DFT results

Within PBEsol, ordered Sn0.25Ge0.75O2 (R-3) (remark: doubtful: the cell and its end members may not have kept one structure) is found to have an energy of mixing ΔE_mix (reference states: SnO2 and GeO2, both in space group Pa-3) of -11.82 meV atom⁻¹.